Computed values

crystal  space group  system  measured  method  remark  result
PbSeS  Ima2  -  -  r2SCANh  -  E_form -0.39 eV/atom
ilmenite zinc metastannate  -  -  -  DFT (r2SCAN)  -  average volume per atom 11.4 Å³/atom
InZr₂Se₄  P2/m  (001) slab  -  r2SCAN+rVV10  -  specific surface energy 0.17 J/m²
Li₅Zn₂Ni₃In₅O₁₅  Cm  -  -  DFT (r2SCAN)  -  E_form -1.70 eV/atom
rhombohedral alite (tricalcium silicate)  -  -  formation enthalpy -2929 kJ/mol (hatrurite, 298 K)  DFT (r2SCAN)  -  E_form -3.25 eV/atom
TbTeF  P2₁3  (110) slab  -  DFT (r2SCAN)  -  specific surface energy 0.50 J/m²
NaMg₅CdInO₈  P1  -  -  hybrid DFT (HSE06)  -  theoretical VBM–CBM gap 4.05 eV
W15Te6Se10S14  P3  -  -  DFT (r2SCAN)  -  theoretical Kane energy EP of the lowest direct interband transition 0.03 eV
PdAs₂Se₂  R-3m  -  -  r2SCAN+rVV10  -  net magnetization 0.00 μB per atom
Cs₂TlSb₃As₄  P2₁2₁2₁  (112) slab  -  r2SCAN+rVV10  perhaps lowered by a distortion  specific surface energy 0.27 J/m²
Mg₂NbO₂F₃  Pm  -  -  DFT (r2SCAN)  -  calculated density 4.14 g/cm3; atomization energy per atom 5.58 eV/atom
CaFe₃Ti₄O₁₂  Im-3  -  -  r2SCAN+U  -  lowest optical phonon frequency ω_opt(Γ) -39 cm^-1